First-principles data

According to r2SCAN+D3(BJ), ordered In0.125Ga0.875Te0.375Se0.625 (P3m1, No. 156) ((0001) biaxial strain, ε = -1.5%) has an elastic strain energy of 4.421 meV/atom and an average in-plane stress (tensile positive) of -1.699 GPa.
According to MACE-MPA-0+D3(BJ) (machine-learned potential), magnesium tin oxide (MgSn5O6) (P4mm, No. 99) ((001) biaxial strain, ε = +2%) has an elastic strain energy of 5.704 meV/atom and an average in-plane stress (tensile positive) of 2.385 GPa.
According to SevenNet-l3i5 (machine-learned potential), Cd3Dy (I4/mmm) (-2.4% uniaxial strain along [110]) (remark: doubtful) has an elastic strain energy of 0.539 meV/atom and a σ (uniaxial, tension positive) of -0.333 GPa.
At the PET-OMat-S (machine-learned potential) level, indium gallium aluminum nitride (InGa3Al2N6) (R3, No. 146) ((11-20) biaxial strain, ε = -2%) shows an elastic strain energy of 10.35 meV/atom and an average in-plane stress (tensile positive) of -7.048 GPa.